transition-state theory on optB88-vdW//r2SCAN+rVV10 gives the reaction Ru(tmm)(CO)3 → Ru(tmm)(CO)2* + CO* (Ru(tmm)(CO)3 = tricarbonyl(trimethylenemethane)ruthenium) at a full inhibitor layer of 1,2-ethanedithiol (bound by ethanedithiol → C2H5S2* + ½ H2; 3.4 per nm²), less one molecule per cell, on clean TiN(100) (in-plane cell area 1.78 nm², pressure of the gas 10 Pa) (remark: not checked against measurements; from a constrained structure, not a true saddle; its electronic state is in doubt; other bonds change too; the product can fall back, so it assumes a further step that takes 1 s; the reference layer relaxed to a lower form; the top may be a constrained point on the way into the layer; with estimated vibrations) a base-10 logarithm of the per-site net rate in s⁻¹ at 150 °C, assuming no competing reactions of -15.1, a base-10 logarithm of the per-site net rate in s⁻¹ at 250 °C, assuming no competing reactions of -14.8 and a base-10 logarithm of the per-site net rate in s⁻¹ at 350 °C, assuming no competing reactions of -14.6.
transition-state theory on ωB97M-V//r2SCAN+rVV10 gives the reaction Ru(C6H6)(chd·H)* + H2 → RuH(C6H6)(chd·H)* + H* (with that H on an atom that held the fragment) on amorphous HfO$_2$ surface with an OH density of 6.7 nm⁻² and chemisorbed O-Ru(C$_6$H$_6$)(chd·H)* formed when Ru(C$_6$H$_6$)(chd) reacts at O-H* with H transferred to the chd ligand (in-plane cell area 1.19 nm², pressure of the gas 10 Pa) (remark: not checked against measurements; a barrierless path may exist; a lower path may exist; one patch of a glass that a learned potential made; the product can fall back, so it assumes a further step that takes 1 s; with estimated vibrations) a base-10 logarithm of the per-site net rate in s⁻¹ at 150 °C, assuming no competing reactions of -19.5, a base-10 logarithm of the per-site net rate in s⁻¹ at 250 °C, assuming no competing reactions of -15.9, a base-10 logarithm of the per-site net rate in s⁻¹ at 350 °C, assuming no competing reactions of -15.0 and a base-10 logarithm of the per-site net rate in s⁻¹ at 450 °C, assuming no competing reactions of -14.5.
transition-state theory on r2SCAN+rVV10 predicts that the reaction Mo(cht)(CO)3 → C10H7MoO3* + H* (by C-H scission; Mo(cht)(CO)3 = tricarbonyl(cycloheptatriene)molybdenum) on clean Co(0001) (in-plane cell area 0.84 nm², pressure of the gas 10 Pa) (remark: this method missed its lab check on sticking probabilities; a higher saddle may lie on the way; a lower path may exist; assumes that the H is carried off; crowded by its periodic images; other bonds change too; with estimated vibrations) has a base-10 logarithm of the per-site net rate in s⁻¹ at 150 °C, assuming no competing reactions of 1.1, a base-10 logarithm of the per-site net rate in s⁻¹ at 250 °C, assuming no competing reactions of 3.3, a base-10 logarithm of the per-site net rate in s⁻¹ at 350 °C, assuming no competing reactions of 4.0 and a base-10 logarithm of the per-site net rate in s⁻¹ at 450 °C, assuming no competing reactions of 4.1.
transition-state theory on optB88-vdW//r2SCAN+rVV10 gives the reaction [C6H5N]H* + Hf(NMe2)4 → [C6H5N]Hf(NMe2)3* + HNMe2 (Hf(NMe2)4 = tetrakis(dimethylamido)hafnium) at a full inhibitor layer of aniline (bound by aniline → C6H6N* + ½ H2; 2.7 per nm²), less one molecule per cell, on clean W(110) (in-plane cell area 1.48 nm², pressure of the gas 10 Pa) (remark: not checked against measurements; its electronic state is in doubt; with estimated vibrations) a base-10 logarithm of the per-site net rate in s⁻¹ at 150 °C, assuming no competing reactions of 1.1, a base-10 logarithm of the per-site net rate in s⁻¹ at 250 °C, assuming no competing reactions of -0.4 and a base-10 logarithm of the per-site net rate in s⁻¹ at 350 °C, assuming no competing reactions of -1.4.
transition-state theory on r2SCAN+rVV10 gives the reaction Hf(NMe2)4 → C8H23HfN4* + H* (by C-H scission; Hf(NMe2)4 = tetrakis(dimethylamido)hafnium) at a full inhibitor layer of 1,3-diisopropylimidazol-2-ylidene (bound by IiPr → C9H15N2* + ½ H2; 1.9 per nm²), less one molecule per cell, on bare Ru(0001) (1.57 nm² cell, gas at 10 Pa) (remark: not checked against measurements; assumes that the H is carried off; from a constrained structure, not a true saddle; the top may be a constrained point on the way into the layer; with estimated vibrations) a base-10 logarithm of the per-site net rate in s⁻¹ at 150 °C, assuming no competing reactions of 4.1, a base-10 logarithm of the per-site net rate in s⁻¹ at 250 °C, assuming no competing reactions of 3.2 and a base-10 logarithm of the per-site net rate in s⁻¹ at 350 °C, assuming no competing reactions of 1.8.
transition-state theory on rev-vdW-DF2//r2SCAN+rVV10 predicts that the reaction MoF6 → MoF4* + F* + F* at a full inhibitor layer of bis(dimethylamino)dimethylsilane (bound by SiMe2(NMe2)2 → SiC6H17N2* + ½ H2; 2.0 per nm²), less one molecule per cell, on clean Mo(110) (in-plane cell area 1.54 nm², pressure of the gas 10 Pa) (remark: not checked against measurements; an upper limit; with estimated vibrations) has a base-10 logarithm of the per-site net rate in s⁻¹ at 250 °C, assuming no competing reactions of 4.2, a base-10 logarithm of the per-site net rate in s⁻¹ at 400 °C, assuming no competing reactions of 4.1 and a base-10 logarithm of the per-site net rate in s⁻¹ at 550 °C, assuming no competing reactions of 4.1.
transition-state theory on rev-vdW-DF2//r2SCAN+rVV10 predicts that the reaction Hf(MeCp)2Me(OMe) → Hf(MeCp)2Me* + OMe* (Hf(MeCp)2Me(OMe) = methoxo(methyl)bis(methylcyclopentadienyl)hafnium) on bare C54-TiSi2(001) (1.57 nm² cell, gas at 10 Pa) (remark: this method missed its lab check on sticking probabilities; a lower, reacted state exists; other bonds change too; the product can fall back, so it assumes a further step that takes 1 s; the saddle may be that of another motion; the slab has a lower form) has a base-10 logarithm of the per-site net rate in s⁻¹ at 150 °C, assuming no competing reactions of 4.0, a base-10 logarithm of the per-site net rate in s⁻¹ at 250 °C, assuming no competing reactions of 2.3, a base-10 logarithm of the per-site net rate in s⁻¹ at 350 °C, assuming no competing reactions of -0.7 and a base-10 logarithm of the per-site net rate in s⁻¹ at 450 °C, assuming no competing reactions of -2.8.
transition-state theory on HSE06-D3(BJ)//r2SCAN+rVV10 predicts that the reaction MoOCl4 → MoOCl4* (with its Mo=O added across a bond of the surface's Si, which opens) on α-cristobalite SiO2(101) with 4.9 OCH3 per nm² (1.63 nm² cell, gas at 10 Pa) (remark: r2SCAN+rVV10 missed its lab check on sticking probabilities; the product can fall back, so it assumes a further step that takes 1 s; with estimated vibrations) has a base-10 logarithm of the per-site net rate in s⁻¹ at 150 °C, assuming no competing reactions of -32.1, a base-10 logarithm of the per-site net rate in s⁻¹ at 250 °C, assuming no competing reactions of -26.3, a base-10 logarithm of the per-site net rate in s⁻¹ at 350 °C, assuming no competing reactions of -23.2 and a base-10 logarithm of the per-site net rate in s⁻¹ at 450 °C, assuming no competing reactions of -21.9.
transition-state theory on rev-vdW-DF2//r2SCAN+rVV10 predicts that the reaction [C6H6N]* + HfCl4 → Cl* + [C6H6N]HfCl3 at a full inhibitor layer of aniline (bound by aniline → C6H6N* + H*; 2.7 per nm²) on adsorbate-free amorphous Al$_2$O$_3$ (in-plane cell area 1.11 nm², pressure of the gas 10 Pa) (remark: not checked against measurements; from a constrained structure, not a true saddle; one patch of a glass that a learned potential made; the products lie above the transition state; with estimated vibrations) has a base-10 logarithm of the per-site net rate in s⁻¹ at 150 °C, assuming no competing reactions of 2.0, a base-10 logarithm of the per-site net rate in s⁻¹ at 250 °C, assuming no competing reactions of 1.6 and a base-10 logarithm of the per-site net rate in s⁻¹ at 350 °C, assuming no competing reactions of 1.1.
transition-state theory on rev-vdW-DF2//r2SCAN+rVV10 gives the reaction Hf(NMe2)4 → Hf(NMe2)3* + NMe2* (Hf(NMe2)4 = tetrakis(dimethylamido)hafnium) at a full inhibitor layer of (dimethylamino)trimethylsilane (bound by SiMe3(NMe2) → SiC5H14N* + ½ H2; 1.9 per nm²) on bare c-TaN(100) (distorted) (in-plane cell area 1.54 nm², pressure of the gas 10 Pa) (remark: not checked against measurements; from a constrained structure, not a true saddle; its electronic state is in doubt; the ideal slab's distortion is peculiar to this cell; the product can fall back, so it assumes a further step that takes 1 s; the top is only an upper limit; the top may be a constrained point on the way into the layer; the top of the way in, as none of the reaction's own was located; with estimated vibrations) a base-10 logarithm of the per-site net rate in s⁻¹ at 150 °C, assuming no competing reactions of -20.6, a base-10 logarithm of the per-site net rate in s⁻¹ at 250 °C, assuming no competing reactions of -20.9 and a base-10 logarithm of the per-site net rate in s⁻¹ at 350 °C, assuming no competing reactions of -21.1.
transition-state theory on r2SCAN+rVV10 gives the reaction [C4H9S]* + Si(OH)(OtBu)3 → OH* + [C4H9S]Si(OtBu)3 (Si(OH)(OtBu)3 = tris(tert-butoxy)(hydroxy)silane) at a full inhibitor layer of butanethiol (bound by BuSH → C4H9S* + ½ H2; 6.1 per nm²), less one molecule per cell, on bare Cu(111) (1.48 nm² cell, gas at 10 Pa) (remark: not checked against measurements; a surface atom is drawn up, over an unknown barrier; an inhibitor lifts off the surface, over an unknown barrier; from a constrained structure, not a true saddle; the final products' energy is unknown; with estimated vibrations) a base-10 logarithm of the per-site net rate in s⁻¹ at 150 °C, assuming no competing reactions of -42.3, a base-10 logarithm of the per-site net rate in s⁻¹ at 250 °C, assuming no competing reactions of -34.6 and a base-10 logarithm of the per-site net rate in s⁻¹ at 350 °C, assuming no competing reactions of -29.3.
transition-state theory on r2SCAN+rVV10 predicts that the reaction O-H* + Ru(tmm)(CO)3 → O-Ru(CO)3(tmm·H)* (Ru(tmm)(CO)3 = tricarbonyl(trimethylenemethane)ruthenium) at a full inhibitor layer of ethanol (bound by EtOH + OH* → C2H5O* + H2O; 3.4 per nm²), less one molecule per cell, on amorphous MoO3 with 4.1 OH per nm² (a model of molybdenum's native oxide) (1.46 nm² cell, gas at 10 Pa) (remark: not checked against measurements; a higher saddle may lie on the way; a structure isn't fully relaxed; from a constrained structure, not a true saddle; one patch of a glass that a learned potential made; the product can fall back, so it assumes a further step that takes 1 s; with estimated vibrations) has a base-10 logarithm of the per-site net rate in s⁻¹ at 150 °C, assuming no competing reactions of -0.7, a base-10 logarithm of the per-site net rate in s⁻¹ at 250 °C, assuming no competing reactions of -2.8 and a base-10 logarithm of the per-site net rate in s⁻¹ at 350 °C, assuming no competing reactions of -4.5.
transition-state theory on optB88-vdW//r2SCAN+rVV10 predicts that the reaction RuCpEt(CO)2 → Ru(C5H5)(CO)2* + Et* (RuCpEt(CO)2 = dicarbonyl(cyclopentadienyl)(ethyl)ruthenium) on wurtzite-structure (B4) CoO(0001) with 5.7 bridging OH per nm², standing in for the native oxide of cobalt (in-plane cell area 1.40 nm², pressure of the gas 10 Pa) (remark: r2SCAN+rVV10 missed its lab check on sticking probabilities; a lower path may exist; the product can fall back, so it assumes a further step that takes 1 s; the saddle may be that of another motion; this method nearly closes the oxide's gap; with estimated vibrations) has a base-10 logarithm of the per-site net rate in s⁻¹ at 150 °C, assuming no competing reactions of -13.8, a base-10 logarithm of the per-site net rate in s⁻¹ at 250 °C, assuming no competing reactions of -14.0, a base-10 logarithm of the per-site net rate in s⁻¹ at 350 °C, assuming no competing reactions of -14.2 and a base-10 logarithm of the per-site net rate in s⁻¹ at 450 °C, assuming no competing reactions of -14.3.
transition-state theory on r2SCAN+rVV10 predicts that the reaction Ru(dmpd)* + H2 → RuH* + Hdmpd on β-Si3N4(0001) with 6.0 OH and 6.0 NH per nm², carrying the product of O-H* + Ru(dmpd)2 → O-Ru(dmpd)* + Hdmpd (in-plane cell area 1.50 nm², pressure of the gas 10 Pa) (remark: not checked against measurements; a spin crossing wasn't calculated; the precursor's own reaction is doubtful; the product can fall back, so it assumes a further step that takes 1 s; the saddle may be that of another motion; the slab has a lower form) has a base-10 logarithm of the per-site net rate in s⁻¹ at 150 °C, assuming no competing reactions of -9.8, a base-10 logarithm of the per-site net rate in s⁻¹ at 250 °C, assuming no competing reactions of -10.0, a base-10 logarithm of the per-site net rate in s⁻¹ at 350 °C, assuming no competing reactions of -10.2 and a base-10 logarithm of the per-site net rate in s⁻¹ at 450 °C, assuming no competing reactions of -9.0.
transition-state theory on r2SCAN+rVV10 gives the reaction Mo(cht)(CO)2* + H2 → MoH(CO)2(cht·H)* (and then MoC9H10O2 leaves to the gas) on Si(100)-(2×1), with one H on each dimer atom, carrying the product of Mo(cht)(CO)3 → Mo(cht)(CO)2* + CO (in-plane cell area 1.18 nm², pressure of the gas 10 Pa) (remark: not checked against measurements; an upper limit; with estimated vibrations) a base-10 logarithm of the per-site net rate in s⁻¹ at 150 °C, assuming no competing reactions of -9.8, a base-10 logarithm of the per-site net rate in s⁻¹ at 250 °C, assuming no competing reactions of -7.2, a base-10 logarithm of the per-site net rate in s⁻¹ at 350 °C, assuming no competing reactions of -5.4 and a base-10 logarithm of the per-site net rate in s⁻¹ at 450 °C, assuming no competing reactions of -4.1.
transition-state theory on optB88-vdW//r2SCAN+rVV10 gives the reaction MoF6 → MoF5* + F* on clean NiAl(110) (in-plane cell area 0.92 nm², pressure of the gas 10 Pa) (remark: r2SCAN+rVV10 missed its lab check on sticking probabilities; a higher saddle may lie on the way; a lower path may exist; other bonds change too; the adsorbed molecule has a nearly broken bond) a base-10 logarithm of the per-site net rate in s⁻¹ at 150 °C, assuming no competing reactions of 4.2, a base-10 logarithm of the per-site net rate in s⁻¹ at 250 °C, assuming no competing reactions of 4.2, a base-10 logarithm of the per-site net rate in s⁻¹ at 350 °C, assuming no competing reactions of 4.0 and a base-10 logarithm of the per-site net rate in s⁻¹ at 450 °C, assuming no competing reactions of 3.8.
transition-state theory on optB88-vdW//r2SCAN+rVV10 gives the reaction O-[C3H9Si]* + Hf(NMe2)4 → O-Hf(NMe2)3* + [C3H9Si]NMe2 (Hf(NMe2)4 = tetrakis(dimethylamido)hafnium) at a full inhibitor layer of (dimethylamino)trimethylsilane (bound by SiMe3(NMe2) + H* → SiC3H9* + C2H7N; 2.5 per nm²) on a-Si$_2$N$_2$O (NH$_2$: 1.7 nm⁻², OH: 3.4 nm⁻², NH: 3.4 nm⁻²) (in-plane cell area 1.18 nm², pressure of the gas 10 Pa) (remark: not checked against measurements; an unconfirmed saddle; its edge-sharing tetrahedra may be unusually reactive; one patch of a glass that a learned potential made; the slab has a lower form; with estimated vibrations) a base-10 logarithm of the per-site net rate in s⁻¹ at 150 °C, assuming no competing reactions of -31.4, a base-10 logarithm of the per-site net rate in s⁻¹ at 250 °C, assuming no competing reactions of -27.2 and a base-10 logarithm of the per-site net rate in s⁻¹ at 350 °C, assuming no competing reactions of -24.3.
transition-state theory on rev-vdW-DF2//r2SCAN+rVV10 gives the reaction Hf(NMe2)4 → C8H23HfN4* + H* (by C-H scission; Hf(NMe2)4 = tetrakis(dimethylamido)hafnium) at a full inhibitor layer of aniline (bound by aniline → aniline*; 1.3 per nm²), less one molecule per cell, on clean Ir(111) (in-plane cell area 1.59 nm², pressure of the gas 10 Pa) (remark: not checked against measurements; assumes that the H is carried off; with estimated vibrations) a base-10 logarithm of the per-site net rate in s⁻¹ at 150 °C, assuming no competing reactions of 4.1, a base-10 logarithm of the per-site net rate in s⁻¹ at 250 °C, assuming no competing reactions of 4.1 and a base-10 logarithm of the per-site net rate in s⁻¹ at 350 °C, assuming no competing reactions of 4.0.